{"formula": "amorphous SiO2 with 4.1×10¹⁴ OH/cm²", "case": "reaction O-[C4H12NSi]* + HfCp2Cl2 → O-Hf(C5H5)2Cl* + [C4H12NSi]Cl (HfCp2Cl2 = dichlorobis(cyclopentadienyl)hafnium) at a full inhibitor layer of bis(dimethylamino)dimethylsilane (bound by SiMe2(NMe2)2 + H* → SiC4H12N* + C2H7N; 2.1 per nm²), less one molecule per cell,, 1.45 nm² surface unit cell, gas-phase pressure of 10 Pa", "xc": "transition-state theory on HSE06-D3(BJ)//r²SCAN+rVV10", "remark": "not checked against measurements; a spectator ligand has slipped on or left its metal; one patch of a glass that a learned potential made; the reference layer relaxed to a lower form; the slab has a lower form; with estimated vibrations", "log k (base 10, k in s⁻¹) for the surface reaction from the adsorbed state at 250 °C": -18.6}
{"formula": "an O vacancy in amorphous In-Ga-Zn oxide (In:Ga:Zn = 2:1:2)", "case": "161-atom sample no. 7", "xc": "r²SCAN + transition-state theory", "remark": "a learned potential made the glass; not checked against measurements", "common logarithm of the defect's effective diffusion coefficient in cm² s⁻¹, 100 °C, EF = EC, trapping at charge 0 included": -19.4, "common logarithm of the defect's effective diffusion coefficient in cm² s⁻¹, 200 °C, EF = EC, trapping at charge 0 included": -15.4, "common logarithm of the defect's effective diffusion coefficient in cm² s⁻¹, 300 °C, EF = EC, trapping at charge 0 included": -12.9, "common logarithm of the defect's effective diffusion coefficient in cm² s⁻¹, 400 °C, EF = EC, trapping at charge 0 included": -11.1}
{"formula": "amorphous Si3N4 with 4.3 NH2 and 4.3 NH per nm²", "case": "bis(ethylcyclopentadienyl)ruthenium adsorbed on a full inhibitor layer of trichloro(propyl)silane (bound by Si(nPr)Cl3 + H* → SiC3H7Cl2* + HCl; 2.6 per nm²), less one molecule per cell,, 1.16 nm² cell, gas at 10 Pa", "xc": "transition-state theory on HSE06-D3(BJ)//r²SCAN+rVV10", "remark": "not checked against measurements; one patch of a glass that a learned potential made; the slab has a lower form; with estimated vibrations", "log10 of the equilibrium fractional coverage of the molecular (non-dissociated) precursor state at 250 °C, ignoring its reactions": -7.5}
{"formula": "a Si dangling bond (backed by three O) near the interface of SiO2 on Si(001) (model 3)", "case": "3.6 Å into the amorphous SiO2 from interface 2, total charge 0, reaction: Si• + H2O → Si-OH + H", "xc": "HSE06 + transition-state theory with a kT/h prefactor", "remark": "one path at one site in one model; the released atom ends up bonded, not free; not checked against measurements", "base-10 logarithm of the zero-point-corrected forward rate in s⁻¹ at 125 °C": 2.8, "base-10 logarithm of the zero-point-corrected forward rate in s⁻¹ at 400 °C": 7.1}
{"formula": "bare Mo(110)", "case": "reaction Mo(PhEt)2 → Mo(PhEt)* + PhEt* (Mo(PhEt)2 = bis(ethylbenzene)molybdenum) at a full inhibitor layer of bis(dimethylamino)dimethylsilane (bound by SiMe2(NMe2)2 → SiC6H17N2* + ½ H2; 2.0 per nm²), 1.54 nm² cell", "xc": "optB88-vdW//r²SCAN+rVV10", "remark": "not checked against measurements; a higher saddle may lie on the way; a structure isn't fully relaxed; from a constrained structure, not a true saddle; the inhibitors move aside, over an unknown barrier", "saddle-point energy relative to the isolated reactants [eV]": 2.96, "TS energy on the inhibited surface relative to that on the uninhibited surface, each at its best site [eV]": 5.89}
{"formula": "electron ionization of gaseous MoCl5(NCO) with neutral loss of MoCl5 to leave NCO⁺ and 2 free electrons", "xc": "B2GP-PLYP-D3(BJ)//ωB97X-D3(BJ)", "remark": "not checked against measurements", "reaction threshold energy from thermochemistry at 0 K [eV]": 13.83}
{"formula": "Si-I", "case": "Mg(i) center, charge +2, Td symmetry, atom: the defect's Mg, with 10 Si as neighbours", "xc": "PBEsol at r²SCAN's lattice", "highest local vibrational mode (LVM) frequency with only this atom allowed to move (64-site supercell, single-k-point sampling) [cm^-1]": 311}
{"formula": "W at the Ir(111)/TiN(111) coincidence interface with Ti-terminated TiN", "case": "substitutional at the most loosely packed Ir site, 1.02 nm² per solute, 16:13 supercell matching, rotation 13.9°, in-plane strain in TiN of 0.8% and 0.8%", "xc": "r2SCAN", "remark": "not checked against measurements; an idealized interface, with no sites tried inside the TiN", "segregation energy relative to a substitutional site in bulk Ir (negative = favorable segregation) [eV]": 1.34}
{"formula": "the gas-phase reaction GeMe3(hfac) → GeMe3 + hfac", "case": "hfac: hexafluoroacetylacetonato", "xc": "PBE0-D3(BJ)", "remark": "not checked against measurements", "bond dissociation enthalpy (BDE) at 298 K [kJ/mol]": 358.5, "molar reaction entropy Δ_rS_m at 298 K and 1 bar [J/(mol K)]": 198}
{"formula": "In-Ga-Zn oxide (amorphous, 1:2:1 metal atomic ratio)", "case": "In atom (bonded to 6 O; 2.63 Å from the defect) at interstitial H (charge -1; as a hydroxyl; nearest metals Ga at 2.3 Å, In at 2.4 Å, Ga at 2.6 Å, Zn at 2.6 Å and In at 2.6 Å)", "xc": "r2SCAN", "remark": "not checked against measurements; a learned potential made the glass; metals trap two of the electrons, and in HSE06 such forms are almost never as stable as charge +1; includes a lasting rearrangement of the glass; without the cell's charged background, about 0.2 eV higher per unit of positive charge; with the core hole its sign may differ", "initial-state chemical shift of the In 1s binding energy from its mean in the defect-free film [eV]": -0.35, "defect-induced initial-state shift in the In 1s binding energy of the same atom [eV]": 0.27}
{"formula": "hydroxylated In2O3 (bixbyite) (111), 3.4 bridging OH/nm^2", "case": "reaction O-H* + O-Sn(NMe2)3* → (O)2Sn(NMe2)2* + HNMe2 (later ligand exchange; following O-H* + Sn(NMe2)4 → O-Sn(NMe2)3* + HNMe2; the grafted Sn is bonded to one O of the surface), 1.78 nm² slab cell", "xc": "r²SCAN+rVV10", "remark": "this method missed its lab check on barriers; a higher saddle may lie on the way; the saddle covers only a later part of the step", "ΔE‡ [eV]": 1.07, "reverse reaction barrier relative to the adsorbed product state [eV]": 0.01}
{"formula": "gaseous IrOBr2", "case": "name: dibromooxoiridium", "xc": "ωB97X-D3(BJ)", "r(Ir-O) [Å]": 1.658, "distance from central Ir to ligand Br [Å]": 2.320, "Br-Ir-Br bond angle [degrees]": 119, "angle subtended at Ir by Br and O [degrees]": 121}
{"formula": "clean (001)-oriented C54 TiSi2 surface", "case": "intact adsorbed AlEt3, θ = 0.64 nm⁻²", "xc": "r²SCAN on r²SCAN+rVV10 geometries", "remark": "the thin slab distorts; the surface is metastable, as it has a lower form", "work function after adsorption [eV]": 3.61}
{"formula": "N2OSi2", "sg": "Cmc2_1", "case": "Cu(Si) center, charge +1, spin 2, about C1 symmetry, nucleus: O with 1 Si at 1.61 Å and 1 Cu at 1.78 Å, 1.78 Å from the atom with the most spin", "xc": "HSE06", "isotropic hyperfine parameter a for ¹⁷O [MHz]": -10.7, "anisotropic part b of the ¹⁷O hyperfine interaction (A∥ = a_iso + 2b) [MHz]": 5.11, "N↑ − N↓ in the atom's Voronoi cell [electrons]": 0.232, "site-projected net spin of s character (PAW sphere) [electrons]": 0.007, "atomic p spin population ρp (PAW sphere) [electrons]": 0.203}
{"formula": "hcp-Ti(0001)/bcc-Mo(110) interface", "case": "mean of 3 small samples, listed from the bottom up, matched at 14:15 surface cells, strained by up to 0.7%, close-packed rows parallel, with about 50% of the atoms exchanged at random between the two interfacial planes", "xc": "r²SCAN + Landauer transport", "remark": "this method missed its lab check on sharp joins of pure metals; the mixing is imposed, and needn't be stable; may not be converged", "resistance–area product (RA) [fΩ m²]": 2.30}
{"formula": "an isolated pair of neutral Mg and Al atoms", "case": "lowest electronic state found, relative to the separate atoms", "xc": "scalar-relativistic Hartree-Fock", "remark": "not checked against measurements", "potential energy of interaction with the atoms 2.4 Å apart [eV]": 0.556, "potential energy of interaction with the atoms 2.6 Å apart [eV]": 0.207}
{"formula": "the reaction H2* → 2 H* on Rh(111) precovered with 9.9 CO per nm²", "case": "1.01 nm² cell", "xc": "r²SCAN+rVV10//rev-vdW-DF2", "remark": "the same calculation in rev-vdW-DF2 missed its lab check on clean surfaces' barriers; the slab's lower magnetic state isn't used", "Ea from the adsorbed reactant [eV]": 0.05, "activation barrier for the back reaction starting from separately adsorbed products [eV]": 0.60, "TS energy vs. gas-phase reactant [eV]": -0.28, "transition-state destabilisation relative to the clean surface, both energies referenced to the gas (positive = less stable) [eV]": 0.37}
{"formula": "one V atom on free-standing pristine monolayer h-BN", "case": "where it lands, in a periodic sheet of 72 atoms", "xc": "r²SCAN+rVV10", "HOMO level, with the atom-side vacuum level as zero [eV]": -3.08, "lowest unoccupied eigenvalue aligned to the electrostatic vacuum potential on the atom's side [eV]": -1.97}
{"formula": "CClLa2", "sg": "R-3m", "case": "relaxed using the r2SCAN functional", "xc": "PBEsol + Boltzmann transport with a constant mean free path", "remark": "not checked against measurements", "[ρ(B) − ρ(0)]/ρ(0) (orbital, B ⊥ J, mean of three axes, Bλ = 100 T nm) [%]": 0.30, "[ρ(B) − ρ(0)]/ρ(0) (orbital, B ⊥ J, mean of three axes, Bλ = 1000 T nm) [%]": 17, "longitudinal orbital MR (three-axis average, field × mean free path = 100 T nm) [%]": 0.12, "longitudinal orbital MR (three-axis average, field × mean free path = 1000 T nm) [%]": 6.0}
{"formula": "one Au atom on a free-standing trigonal-prismatic (1H) MoTe2 monolayer lacking one Te atom in the upper face and the Te atom directly beneath it", "case": "at the top of the penetration barrier", "xc": "r²SCAN+rVV10", "vertical distance from the sheet midplane [Å]": 1.64, "Bader partial charge of gold [e]": -0.52, "Au magnetic moment (Hirshfeld) [μB]": 0.05, "net spin magnetization [μB]": 1, "distance of closest approach between Au and Mo atoms [Å]": 2.68, "distortion energy of the sheet [eV]": 1.88}
{"formula": "Σ = 5 (670)/(9-20) asymmetrical tilt boundary about [001] in face-centred cubic Al", "xc": "r2SCAN", "remark": "this method missed its lab check", "grain-boundary energy, γGB [J/m²]": 0.691, "excess volume per unit area [Å]": 0.51}
{"formula": "zircon-type HfO4Si", "case": "V(Si) center, μ_tot(q = -1) = 1 μB, μ_tot(q = -2) = 2 μB, q = -1 in a metastable atomic configuration", "xc": "r2SCAN", "remark": "may be a broken-symmetry spin state; one charge is never the lowest (negative U); the spin is unsure; such barriers missed their lab check, and real ones can be far lower", "Eb,p (classical, CC diagram, q = -2 before capture) [eV]": 0.12, "Marcus hole-capture barrier, q = -2 [eV]": 0.06}
{"formula": "ZnO", "sg": "P63mc", "case": "threading mixed (a+c) dislocation, Burgers vector 1/3⟨11-23⟩, line along [0001], glide plane (1-100), lowest core structure found, dipole array with cores 17 Å apart", "xc": "HSE06 on r²SCAN geometries", "remark": "not checked against measurements; the lowest core is split in two, so its energy depends on the cell", "E/L (core + elastic), average over two unlike cores [eV/Å]": 1.783}
{"formula": "gas-phase dissociation C3H8 → nPr + H", "case": "parent molecule: propane", "xc": "ωB97M-V//ωB97X-D3(BJ)", "remark": "not checked against measurements", "dissociation energy at 0 K [eV]": 4.28}